Computed values

Formula & Symmetry & Case & Method & Result \\
\hline
stannite-type CZSiS & - & - & PET-OMAD-S (machine-learned potential) & softest optical mode frequency at q = 0 (negative if unstable) 82.65 cm⁻¹ \\
orthorhombic Ga$_2$Al$_3$As$_3$Sb$_2$ & Imm2 & biaxially strained by -1.5% in the (001) plane & PBEsol & softest optical mode frequency at q = 0 (negative if unstable) 46.86 cm⁻¹ \\
tetragonal Al$_2$TeSe$_4$ & I4/m & - & LDA & softest optical mode frequency at q = 0 (negative if unstable) 95.11 cm⁻¹ \\
Sr4SnTe5 & R-3m & - & HSE06 & softest optical mode frequency at q = 0 (negative if unstable) 33.61 cm⁻¹ \\
ω-titanium & - & -0.75% strain applied along the [0001] axis & HSEsol & softest optical mode frequency at q = 0 (negative if unstable) 130.8 cm⁻¹ \\
Cs2ScGaTe4 & C2 & - & PBEsol & softest optical mode frequency at q = 0 (negative if unstable) 27.44 cm⁻¹; ε$_∞$ (isotropic average) 5.451; long-wavelength index of refraction (isotropic average) 2.335 \\
KLiCu2Br4 & I222 & +0.5% uniaxial strain along [010] & PBEsol & softest optical mode frequency at q = 0 (negative if unstable) 28.12 cm⁻¹ \\
1T-hafnium(IV) selenide & P$\bar{3}$m1 & - & rVV10 & softest optical mode frequency at q = 0 (negative if unstable) 83.18 cm⁻¹ \\
orthorhombic sodium indium sulfide NaInS & Cmcm & - & r2SCAN & softest optical mode frequency at q = 0 (negative if unstable) 52.15 cm⁻¹ \\
tetragonal Mo-Ni-Al compound MoNi$_3$Al$_2$ & P4/mmm & - & PET-OMat-S (machine-learned potential) & softest optical mode frequency at q = 0 (negative if unstable) 124.3 cm⁻¹ \\
tetragonal potassium thallium vanadium selenide K$_2$TlVSe$_4$ & I$\bar{4}$2m & - & r2SCAN & softest optical mode frequency at q = 0 (negative if unstable) 41.93 cm⁻¹ \\
Rb2Ca2SbBi & P4mm & -3% uniaxial strain along [100] & PBEsol & softest optical mode frequency at q = 0 (negative if unstable) 46.14 cm⁻¹ \\
NaSnAs & R3m & - & MACE-MPA-0 (machine-learned potential) & softest optical mode frequency at q = 0 (negative if unstable) 88.62 cm⁻¹ \\
hexagonal tungsten molybdenum selenide WMo$_3$Se$_8$ & P$\bar{6}$m2 & +1.5% strain applied along the [11$\bar{2}$0] axis & PET-OMAD-S+D3(BJ) (machine-learned potential) & softest optical mode frequency at q = 0 (negative if unstable) 21.35 cm⁻¹ \\
CdHgSe2 & P3m1 & - & SevenNet-l3i5 (machine-learned potential) & softest optical mode frequency at q = 0 (negative if unstable) 20.73 cm⁻¹ \\
RbNa2TaSe4 & I-42m & - & r2SCAN & softest optical mode frequency at q = 0 (negative if unstable) 44.66 cm⁻¹; ε$_∞$ (isotropic average) 3.955; long-wavelength index of refraction (isotropic average) 1.989; birefringence (n$_e$ − n$_o$) 0.014 \\